First-principles data

a free-standing HfO<sub>2</sub> slab (parent phase: polar orthorhombic Pca21, orientation: (111), cation layers: 2) (polar axis c, with 4 × (O replaced by 2 F) on each face per 45 Å² cell) was studied in r2SCAN+rVV10 (remark: not checked against measurements; it may have no barrier to the lower form; only metastable), where its mean F–cation bond length for 1-coordinated F at the positive polarization face equals 1.90 angstrom, its average Bader charge of F with 1 cation neighbour(s) at the positive polar face equals -0.65 e, its average bond length d<sub>avg</sub> of F coordinated to 2 metal atoms at the surface with positive polarization charge equals 2.12 angstrom, its average Bader charge of F_2c on the P+ surface equals -0.73 e, its average bond length d<sub>avg</sub> of F coordinated to 3 metal atoms at the surface with positive polarization charge equals 2.19 angstrom and its average Bader charge of F_3c on the P+ surface equals -0.75 e.